Calculated properties

the gas-phase formation of BBr2N(CH3)2 and HBr from BBr3 and HN(CH3)2 by protonolysis was studied in transition-state theory with Eckart tunneling on CCSD(T)//ωB97X-D3(BJ) (remark: the same calculation in ωB97M-V missed its lab check on rates; overstated, as the saddle lies below the reactants; its basis overbinds saddles with such heavy atoms, so the barrier is probably too low), where its base-10 logarithm of the limiting high-pressure rate constant k_∞ in cm³ molecule⁻¹ s⁻¹ at 100 °C equals -11.3, its base-10 logarithm of the limiting high-pressure rate constant k_∞ in cm³ molecule⁻¹ s⁻¹ at 200 °C equals -12.0, its base-10 logarithm of the limiting high-pressure rate constant k_∞ in cm³ molecule⁻¹ s⁻¹ at 300 °C equals -12.5 and its base-10 logarithm of the limiting high-pressure rate constant k_∞ in cm³ molecule⁻¹ s⁻¹ at 400 °C equals -12.8.

the gas-phase oxidative addition Ir(EtCp)(CO) + CH3CH2I → Ir(C2H5)(EtCp)I(CO) was studied in transition-state theory with Eckart tunneling on ωB97M-V//ωB97X-D3(BJ) (remark: this method missed its lab check on rates; needs a change of spin, so may be far slower; overstated, as the saddle lies below the reactants; may be far slower at low pressure; a path in another spin may be far faster; strong spin-orbit coupling is left out; backside and radical paths weren't searched), where its log10(k_∞/cm³ molecule⁻¹ s⁻¹) at 100 °C on the singlet surface equals -13.0, its log10(k_∞/cm³ molecule⁻¹ s⁻¹) at 200 °C on the singlet surface equals -13.7, its log10(k_∞/cm³ molecule⁻¹ s⁻¹) at 300 °C on the singlet surface equals -14.1 and its log10(k_∞/cm³ molecule⁻¹ s⁻¹) at 400 °C on the singlet surface equals -14.4.

ZrHCl3 + SiH4 → ZrH2Cl2 + SiH3Cl (gas-phase ligand exchange) was studied in transition-state theory with Eckart tunneling on PBE0-D3(BJ)//ωB97X-D3(BJ) (remark: not checked against measurements), where its base-10 logarithm of the limiting high-pressure rate constant k_∞ in cm³ molecule⁻¹ s⁻¹ at 100 °C equals -26.5, its base-10 logarithm of the limiting high-pressure rate constant k_∞ in cm³ molecule⁻¹ s⁻¹ at 200 °C equals -23.6, its base-10 logarithm of the limiting high-pressure rate constant k_∞ in cm³ molecule⁻¹ s⁻¹ at 300 °C equals -21.8 and its base-10 logarithm of the limiting high-pressure rate constant k_∞ in cm³ molecule⁻¹ s⁻¹ at 400 °C equals -20.5.

Within transition-state theory with Eckart tunneling on PW6B95-D3(BJ)//ωB97X-D3(BJ), the gas-phase oxygen atom transfer (OAT) reaction of MoBr4 with N2O forming MoOBr4 and N2 (remark: the same calculation in ωB97M-V missed its lab check on rates; spin-contaminated; needs a change of spin, so may be far slower; a path in another spin may be far faster; a far lower saddle may exist) is found to have a log10(k_∞/cm³ molecule⁻¹ s⁻¹) at 100 °C on the singlet surface of -32.2, a log10(k_∞/cm³ molecule⁻¹ s⁻¹) at 200 °C on the singlet surface of -28.2, a log10(k_∞/cm³ molecule⁻¹ s⁻¹) at 300 °C on the singlet surface of -25.6 and a log10(k_∞/cm³ molecule⁻¹ s⁻¹) at 400 °C on the singlet surface of -23.6.

Within transition-state theory with Eckart tunneling on r²SCAN-D4//ωB97X-D3(BJ), the gas-phase ligand exchange WO(CH3)3F + Al(CH3)3 → WO(CH3)4 + Al(CH3)2F (remark: not checked against measurements; a lower saddle may exist; overstated, as the saddle lies below the reactants) is found to have a base-10 logarithm of the limiting high-pressure rate constant k_∞ in cm³ molecule⁻¹ s⁻¹ at 100 °C of -15.0, a base-10 logarithm of the limiting high-pressure rate constant k_∞ in cm³ molecule⁻¹ s⁻¹ at 200 °C of -15.0, a base-10 logarithm of the limiting high-pressure rate constant k_∞ in cm³ molecule⁻¹ s⁻¹ at 300 °C of -15.0 and a base-10 logarithm of the limiting high-pressure rate constant k_∞ in cm³ molecule⁻¹ s⁻¹ at 400 °C of -15.0.

Within transition-state theory with Eckart tunneling on ωB97M-V//ωB97X-D3(BJ), the gas-phase ligand exchange TaH3Cl2 + SiH4 → TaH4Cl + SiH3Cl (remark: not checked against measurements) is found to have a base-10 logarithm of the limiting high-pressure rate constant k_∞ in cm³ molecule⁻¹ s⁻¹ at 100 °C of -26.1, a base-10 logarithm of the limiting high-pressure rate constant k_∞ in cm³ molecule⁻¹ s⁻¹ at 200 °C of -23.5, a base-10 logarithm of the limiting high-pressure rate constant k_∞ in cm³ molecule⁻¹ s⁻¹ at 300 °C of -21.9 and a base-10 logarithm of the limiting high-pressure rate constant k_∞ in cm³ molecule⁻¹ s⁻¹ at 400 °C of -20.7.

Within transition-state theory with Eckart tunneling on r²SCAN-D4//ωB97X-D3(BJ), the gas-phase insertion SiCl(CH3)3 + SiHCl → CH3SiHClSiCl(CH3)CH3 (remark: the same calculation in ωB97M-V missed its lab check on rates; may be far slower at low pressure) is found to have a base-10 logarithm of the limiting high-pressure rate constant k_∞ in cm³ molecule⁻¹ s⁻¹ at 100 °C of -20.8, a base-10 logarithm of the limiting high-pressure rate constant k_∞ in cm³ molecule⁻¹ s⁻¹ at 200 °C of -19.6, a base-10 logarithm of the limiting high-pressure rate constant k_∞ in cm³ molecule⁻¹ s⁻¹ at 300 °C of -18.8 and a base-10 logarithm of the limiting high-pressure rate constant k_∞ in cm³ molecule⁻¹ s⁻¹ at 400 °C of -18.2.

Within transition-state theory with Eckart tunneling on r²SCAN-D4//ωB97X-D3(BJ), the gas-phase formation of Ta(PH2)Br4 and HBr from TaBr5 and PH3 by protonolysis (remark: the same calculation in ωB97M-V missed its lab check on rates) is found to have a base-10 logarithm of the limiting high-pressure rate constant k_∞ in cm³ molecule⁻¹ s⁻¹ at 100 °C of -25.4, a base-10 logarithm of the limiting high-pressure rate constant k_∞ in cm³ molecule⁻¹ s⁻¹ at 200 °C of -22.9, a base-10 logarithm of the limiting high-pressure rate constant k_∞ in cm³ molecule⁻¹ s⁻¹ at 300 °C of -21.2 and a base-10 logarithm of the limiting high-pressure rate constant k_∞ in cm³ molecule⁻¹ s⁻¹ at 400 °C of -20.0.

Within transition-state theory with Eckart tunneling on CCSD(T)//ωB97X-D3(BJ), the gas-phase protolysis Si(CH3)3(NH2) + NH3 → Si(CH3)2(NH2)2 + CH4 (remark: the same calculation in ωB97M-V missed its lab check on rates) is found to have a base-10 logarithm of the limiting high-pressure rate constant k_∞ in cm³ molecule⁻¹ s⁻¹ at 100 °C of -41.9, a base-10 logarithm of the limiting high-pressure rate constant k_∞ in cm³ molecule⁻¹ s⁻¹ at 200 °C of -36.1, a base-10 logarithm of the limiting high-pressure rate constant k_∞ in cm³ molecule⁻¹ s⁻¹ at 300 °C of -32.2 and a base-10 logarithm of the limiting high-pressure rate constant k_∞ in cm³ molecule⁻¹ s⁻¹ at 400 °C of -29.4.

Within transition-state theory with Eckart tunneling on PBE0-D3(BJ)//ωB97X-D3(BJ), the abstraction Pt(CH3)2(CO)2(g) + Cl(g) → Pt(CH2)(CH3)(CO)2(g) + HCl(g) (remark: not checked against measurements; overstated, as the saddle lies below the reactants) is found to have a base-10 logarithm of the limiting high-pressure rate constant k_∞ in cm³ molecule⁻¹ s⁻¹ at 100 °C of -9.4, a base-10 logarithm of the limiting high-pressure rate constant k_∞ in cm³ molecule⁻¹ s⁻¹ at 200 °C of -9.4, a base-10 logarithm of the limiting high-pressure rate constant k_∞ in cm³ molecule⁻¹ s⁻¹ at 300 °C of -9.3 and a base-10 logarithm of the limiting high-pressure rate constant k_∞ in cm³ molecule⁻¹ s⁻¹ at 400 °C of -9.3.

the gas-phase oxidative addition RhCp + HF → RhHCpF was studied in transition-state theory with Eckart tunneling on ωB97M-V//ωB97X-D3(BJ) (remark: this method missed its lab check on rates; needs a change of spin, so may be far slower; may be far slower at low pressure), where its log10(k_∞/cm³ molecule⁻¹ s⁻¹) at 100 °C on the singlet surface equals -17.3, its log10(k_∞/cm³ molecule⁻¹ s⁻¹) at 200 °C on the singlet surface equals -16.3, its log10(k_∞/cm³ molecule⁻¹ s⁻¹) at 300 °C on the singlet surface equals -15.7 and its log10(k_∞/cm³ molecule⁻¹ s⁻¹) at 400 °C on the singlet surface equals -15.2.

Within transition-state theory with Eckart tunneling on PBE0-D3(BJ)//ωB97X-D3(BJ), the gas-phase reaction Mo(MeCp)(CO)(NO) + Si(NH2)(OSiH3)3 → MoH(NHSi(OSiH3)3)(MeCp)(CO)(NO) (second reactant: a molecular model of an amino group on oxide; surface modeled: silicon oxynitride) (remark: not checked against measurements; overstated, as the saddle lies below the reactants; the pair may be trapped as a complex) is found to have a base-10 logarithm of the limiting high-pressure rate constant k_∞ in cm³ molecule⁻¹ s⁻¹ at 100 °C of -14.0, a base-10 logarithm of the limiting high-pressure rate constant k_∞ in cm³ molecule⁻¹ s⁻¹ at 200 °C of -14.8, a base-10 logarithm of the limiting high-pressure rate constant k_∞ in cm³ molecule⁻¹ s⁻¹ at 300 °C of -15.3 and a base-10 logarithm of the limiting high-pressure rate constant k_∞ in cm³ molecule⁻¹ s⁻¹ at 400 °C of -15.7.

Within transition-state theory with Eckart tunneling on PW6B95-D3(BJ)//ωB97X-D3(BJ), the gas-phase protolysis Ni(CH2CHCH2)Cp + HBr → Ni(CH2CHCH2)Br + CpH (remark: the same calculation in ωB97M-V missed its lab check on rates) is found to have a base-10 logarithm of the limiting high-pressure rate constant k_∞ in cm³ molecule⁻¹ s⁻¹ at 100 °C of -20.1, a base-10 logarithm of the limiting high-pressure rate constant k_∞ in cm³ molecule⁻¹ s⁻¹ at 200 °C of -18.7, a base-10 logarithm of the limiting high-pressure rate constant k_∞ in cm³ molecule⁻¹ s⁻¹ at 300 °C of -17.8 and a base-10 logarithm of the limiting high-pressure rate constant k_∞ in cm³ molecule⁻¹ s⁻¹ at 400 °C of -17.1.

the gas-phase protolysis RhCl3 + (CH3)2NNH2 → Rh(CH3N(CH3)NH)Cl2 + HCl was studied in transition-state theory with Eckart tunneling on ωB97M-V//ωB97X-D3(BJ) (remark: this method missed its lab check on rates; in ωB97M-V at 300 °C it's limited by collisions, so only an upper bound; a ground state's spin is unsure; overstated, as the saddle lies below the reactants), where its base-10 logarithm of the limiting high-pressure rate constant k_∞ in cm³ molecule⁻¹ s⁻¹ at 100 °C equals -9.5, its base-10 logarithm of the limiting high-pressure rate constant k_∞ in cm³ molecule⁻¹ s⁻¹ at 200 °C equals -9.4, its base-10 logarithm of the limiting high-pressure rate constant k_∞ in cm³ molecule⁻¹ s⁻¹ at 300 °C equals -9.4 and its base-10 logarithm of the limiting high-pressure rate constant k_∞ in cm³ molecule⁻¹ s⁻¹ at 400 °C equals -9.4.

Within transition-state theory with Eckart tunneling on r²SCAN-D4//ωB97X-D3(BJ), the gas-phase formation of RhCl4F2 and HF from RhCl3F3 and HCl by protonolysis (remark: the same calculation in ωB97M-V missed its lab check on rates; a ground state's spin is unsure; a species has a lower, rearranged form; overstated, as the saddle lies below the reactants) is found to have a base-10 logarithm of the limiting high-pressure rate constant k_∞ in cm³ molecule⁻¹ s⁻¹ at 100 °C of -16.4, a base-10 logarithm of the limiting high-pressure rate constant k_∞ in cm³ molecule⁻¹ s⁻¹ at 200 °C of -15.6, a base-10 logarithm of the limiting high-pressure rate constant k_∞ in cm³ molecule⁻¹ s⁻¹ at 300 °C of -15.1 and a base-10 logarithm of the limiting high-pressure rate constant k_∞ in cm³ molecule⁻¹ s⁻¹ at 400 °C of -14.7.

the reaction SiH2(N(CH3)2)(NH2)(g) + NH3(g) → SiH(N(CH3)2)(NH2)2(g) + H2(g) was studied in transition-state theory with Eckart tunneling on r²SCAN-D4//ωB97X-D3(BJ) (remark: the same calculation in ωB97M-V missed its lab check on rates), where its base-10 logarithm of the limiting high-pressure rate constant k_∞ in cm³ molecule⁻¹ s⁻¹ at 100 °C equals -30.6, its base-10 logarithm of the limiting high-pressure rate constant k_∞ in cm³ molecule⁻¹ s⁻¹ at 200 °C equals -27.3, its base-10 logarithm of the limiting high-pressure rate constant k_∞ in cm³ molecule⁻¹ s⁻¹ at 300 °C equals -25.1 and its base-10 logarithm of the limiting high-pressure rate constant k_∞ in cm³ molecule⁻¹ s⁻¹ at 400 °C equals -23.5.